Relaxed structures from a DFT study of Ir(acac)3 adsorbed on Ir(211) precovered with 2.2 Si per nm²

They can include metastable forms and reference structures, such as a clean host or a free molecule. Learned potentials proposed many of the starting structures, and made any amorphous part.

A slab (C15H21Ir121O6Si4), relaxed in rev-vdW-DF2 with the first 60 atoms held:
167
Lattice="13.643 0 0 -2.7286 13.3674 0 0 0 30" pbc="T T F"
Ir 6.822 0 6
Ir -0.273 1.337 6
Ir 6.276 2.674 6
Ir -0.819 4.01 6
Ir 5.73 5.347 6
Ir -1.364 6.684 6
Ir 5.184 8.02 6
Ir -1.91 9.357 6
Ir 4.639 10.694 6
Ir -2.456 12.031 6
Ir 2.183 0.446 6.788
Ir 8.732 1.782 6.788
Ir 1.637 3.119 6.788
Ir 8.186 4.456 6.788
Ir 1.091 5.792 6.788
Ir 7.64 7.129 6.788
Ir 0.546 8.466 6.788
Ir 7.094 9.803 6.788
Ir 0 11.139 6.788
Ir 6.549 12.476 6.788
Ir 11.187 0.891 7.575
Ir 4.093 2.228 7.575
Ir 10.642 3.565 7.575
Ir 3.547 4.901 7.575
Ir 10.096 6.238 7.575
Ir 3.002 7.575 7.575
Ir 9.55 8.912 7.575
Ir 2.456 10.248 7.575
Ir 9.004 11.585 7.575
Ir 1.91 12.922 7.575
Ir 0 0 8.363
Ir 6.549 1.337 8.363
Ir -0.546 2.674 8.363
Ir 6.003 4.01 8.363
Ir -1.091 5.347 8.363
Ir 5.457 6.684 8.363
Ir -1.637 8.02 8.363
Ir 4.912 9.357 8.363
Ir -2.183 10.694 8.363
Ir 4.366 12.031 8.363
Ir 9.004 0.446 9.151
Ir 1.91 1.782 9.151
Ir 8.459 3.119 9.151
Ir 1.364 4.456 9.151
Ir 7.913 5.792 9.151
Ir 0.819 7.129 9.151
Ir 7.367 8.466 9.151
Ir 0.273 9.803 9.151
Ir 6.822 11.139 9.151
Ir -0.273 12.476 9.151
Ir 4.366 0.891 9.938
Ir 10.914 2.228 9.938
Ir 3.82 3.565 9.938
Ir 10.369 4.901 9.938
Ir 3.274 6.238 9.938
Ir 9.823 7.575 9.938
Ir 2.729 8.912 9.938
Ir 9.277 10.248 9.938
Ir 2.183 11.585 9.938
Ir 8.732 12.922 9.938
Ir 6.801 0 10.7
Ir 13.346 1.333 10.665
Ir 6.245 2.681 10.689
Ir 12.803 4.005 10.704
Ir 5.706 5.331 10.684
Ir 12.252 6.692 10.687
Ir 5.154 8.017 10.703
Ir 11.717 9.337 10.687
Ir 4.605 10.693 10.657
Ir 11.162 12.023 10.702
Ir 2.146 0.43 11.475
Ir 8.698 1.767 11.486
Ir 1.6 3.114 11.478
Ir 8.153 4.449 11.472
Ir 1.069 5.78 11.477
Ir 7.598 7.131 11.479
Ir 0.526 8.454 11.465
Ir 7.056 9.792 11.488
Ir -0.031 11.137 11.475
Ir 6.505 12.476 11.486
Ir 11.173 0.889 12.273
Ir 4.095 2.246 12.296
Ir 10.644 3.564 12.252
Ir 3.529 4.893 12.307
Ir 10.111 6.24 12.265
Ir 3 7.554 12.332
Ir 9.54 8.912 12.264
Ir 2.467 10.233 12.297
Ir 9.004 11.583 12.254
Ir 1.885 12.924 12.262
Ir -0.003 0.021 13.086
Ir 6.548 1.396 13.1
Ir -0.53 2.633 13.105
Ir 6.012 4.015 13.094
Ir -1.077 5.391 13.105
Ir 5.476 6.642 13.083
Ir -1.629 8.015 13.127
Ir 4.913 9.406 13.071
Ir -2.168 10.648 13.1
Ir 4.386 11.995 13.081
Ir 1.903 1.756 13.779
Ir 8.488 3.139 13.811
Ir 7.921 5.785 13.79
Ir 0.827 7.134 13.793
Ir 0.263 9.787 13.767
Ir 6.868 11.157 13.821
Ir 8.928 0.432 13.918
Ir 1.3 4.435 13.876
Ir 7.316 8.445 13.928
Ir -0.318 12.449 13.925
Ir 4.303 0.851 14.532
Ir 10.868 2.209 14.544
Ir 10.325 4.916 14.54
Ir 9.743 7.551 14.508
Ir 9.235 10.215 14.541
Ir 2.137 11.586 14.535
Ir 8.686 12.931 14.547
Ir 3.758 3.523 14.622
Ir 3.284 6.216 14.584
Ir 2.689 8.92 14.678
Si 5.05 8.056 15.01
Si 3.866 13.322 15.046
Si 12.569 3.965 15.068
Si 10.934 11.979 15.062
H 6.383 5.163 16.132
H -0.571 9.543 16.239
H 0.906 1.9 16.426
H -1.178 7.853 16.354
C 4.398 4.395 16.478
H 6.329 3.434 16.553
O 3.807 5.66 16.574
C 3.59 3.24 16.796
C 5.876 4.415 16.76
C -0.51 8.599 16.805
H 1.66 10.076 16.844
C 0.893 8.086 16.914
C 1.997 9.032 16.877
H 4.136 2.307 16.99
O 1.005 6.842 17.153
H 3.883 10.859 17.154
H 2.128 1.093 17.412
C 1.471 1.973 17.376
C 2.26 3.243 17.375
C 3.19 8.881 17.679
H 6.031 4.682 17.819
H -0.856 8.793 17.838
H 5.137 9.77 17.834
O 1.703 4.245 17.93
C 4.081 10.071 17.892
Ir 2.58 6.054 18.138
H 0.75 1.968 18.203
O 3.528 7.828 18.313
H 3.903 10.466 18.906
O 4.045 5.223 19.229
O 1.392 6.478 19.707
C 3.962 5.1 20.509
H 5.304 3.441 20.687
H 6.065 5.025 20.89
C 1.708 6.153 20.91
C 5.164 4.44 21.127
C 2.891 5.512 21.315
H -0.265 5.974 21.712
C 0.665 6.519 21.93
H 0.435 7.592 21.855
H 5.069 4.346 22.214
H 2.992 5.318 22.381
H 0.987 6.287 22.951

A slab (C15H21Ir121O6Si4), relaxed in rev-vdW-DF2 with the first 60 atoms held:
167
Lattice="13.643 0 0 -2.7286 13.3674 0 0 0 30" pbc="T T F"
Ir 6.822 0 6
Ir -0.273 1.337 6
Ir 6.276 2.674 6
Ir -0.819 4.01 6
Ir 5.73 5.347 6
Ir -1.364 6.684 6
Ir 5.184 8.02 6
Ir -1.91 9.357 6
Ir 4.639 10.694 6
Ir -2.456 12.031 6
Ir 2.183 0.446 6.788
Ir 8.732 1.782 6.788
Ir 1.637 3.119 6.788
Ir 8.186 4.456 6.788
Ir 1.091 5.792 6.788
Ir 7.64 7.129 6.788
Ir 0.546 8.466 6.788
Ir 7.094 9.803 6.788
Ir 0 11.139 6.788
Ir 6.549 12.476 6.788
Ir 11.187 0.891 7.575
Ir 4.093 2.228 7.575
Ir 10.642 3.565 7.575
Ir 3.547 4.901 7.575
Ir 10.096 6.238 7.575
Ir 3.002 7.575 7.575
Ir 9.55 8.912 7.575
Ir 2.456 10.248 7.575
Ir 9.004 11.585 7.575
Ir 1.91 12.922 7.575
Ir 0 0 8.363
Ir 6.549 1.337 8.363
Ir -0.546 2.674 8.363
Ir 6.003 4.01 8.363
Ir -1.091 5.347 8.363
Ir 5.457 6.684 8.363
Ir -1.637 8.02 8.363
Ir 4.912 9.357 8.363
Ir -2.183 10.694 8.363
Ir 4.366 12.031 8.363
Ir 9.004 0.446 9.151
Ir 1.91 1.782 9.151
Ir 8.459 3.119 9.151
Ir 1.364 4.456 9.151
Ir 7.913 5.792 9.151
Ir 0.819 7.129 9.151
Ir 7.367 8.466 9.151
Ir 0.273 9.803 9.151
Ir 6.822 11.139 9.151
Ir -0.273 12.476 9.151
Ir 4.366 0.891 9.938
Ir 10.914 2.228 9.938
Ir 3.82 3.565 9.938
Ir 10.369 4.901 9.938
Ir 3.274 6.238 9.938
Ir 9.823 7.575 9.938
Ir 2.729 8.912 9.938
Ir 9.277 10.248 9.938
Ir 2.183 11.585 9.938
Ir 8.732 12.922 9.938
Ir 6.802 -0.001 10.699
Ir 13.343 1.333 10.661
Ir 6.243 2.673 10.686
Ir 12.803 4.008 10.706
Ir 5.712 5.325 10.675
Ir 12.25 6.693 10.697
Ir 5.162 8.016 10.689
Ir 11.708 9.34 10.695
Ir 4.612 10.683 10.666
Ir 11.162 12.026 10.711
Ir 2.147 0.438 11.489
Ir 8.701 1.762 11.48
Ir 1.597 3.115 11.481
Ir 8.151 4.442 11.46
Ir 1.064 5.782 11.485
Ir 7.604 7.13 11.474
Ir 0.512 8.463 11.472
Ir 7.068 9.8 11.471
Ir -0.041 11.139 11.489
Ir 6.514 12.472 11.486
Ir 11.181 0.88 12.268
Ir 4.099 2.244 12.308
Ir 10.643 3.567 12.25
Ir 3.534 4.894 12.274
Ir 10.112 6.252 12.292
Ir 2.999 7.572 12.251
Ir 9.54 8.9 12.319
Ir 2.455 10.257 12.266
Ir 9.014 11.557 12.295
Ir 1.882 12.926 12.258
Ir 0.013 0.045 13.085
Ir 6.547 1.375 13.096
Ir -0.523 2.64 13.096
Ir 6.01 4.004 13.096
Ir -1.072 5.4 13.118
Ir 5.46 6.628 13.065
Ir -1.637 8.025 13.131
Ir 4.916 9.426 13.065
Ir -2.166 10.655 13.116
Ir 4.377 12.006 13.077
Ir 1.955 1.814 13.82
Ir 8.474 3.118 13.804
Ir 7.882 5.735 13.758
Ir 0.845 7.162 13.815
Ir 7.264 8.463 13.847
Ir 0.273 9.782 13.801
Ir 6.853 11.157 13.812
Ir 8.925 0.431 13.919
Ir 1.318 4.436 13.892
Ir -0.298 12.46 13.931
Ir 10.864 2.199 14.534
Ir 10.317 4.862 14.527
Ir 2.717 8.927 14.541
Ir 2.145 11.556 14.545
Ir 8.687 12.943 14.547
Ir 4.323 0.871 14.552
Ir 3.864 3.592 14.61
Ir 3.224 6.215 14.575
Ir 9.644 7.517 14.576
Ir 9.214 10.22 14.65
Si 4.989 7.972 14.984
Si 10.972 12.041 15.035
Si 3.874 13.288 15.05
Si 12.573 3.944 15.064
H 7.114 2.588 16.357
C 4.197 6.043 16.444
O 5.302 7.082 16.43
C 4.707 4.634 16.489
O 8.848 7.122 16.507
C 9.77 8.129 16.63
C 9.294 9.528 16.789
H 11.889 8.422 16.855
H 5.51 2.181 17.006
H 3.962 3.969 16.977
C 6.017 4.282 17.012
H 11.354 6.727 17.031
C 6.379 2.837 17.145
H 10.092 10.189 17.148
H 2.251 5.769 17.318
C 11.097 7.771 17.254
H 6.828 11.652 17.283
O 6.937 5.064 17.443
C 8.034 9.885 17.401
H 8.573 11.986 17.423
C 3.157 6.365 17.51
H 2.882 7.428 17.477
Ir 7.04 7.081 17.62
O 7.089 9.093 17.744
C 7.766 11.321 17.755
H 6.866 2.663 18.116
H 11.042 7.903 18.349
H 3.54 6.12 18.511
H 7.635 11.398 18.846
O 8.539 6.992 18.945
O 5.583 7.134 18.983
C 8.333 7.045 20.215
C 5.829 7.207 20.245
H 10.215 6.147 20.699
H 3.996 8.198 20.732
C 7.09 7.16 20.852
H 10.183 7.91 20.86
H 3.963 6.445 20.98
C 9.597 6.993 21.03
C 4.59 7.344 21.088
H 7.106 7.212 21.939
H 9.388 6.9 22.101
H 4.832 7.483 22.147
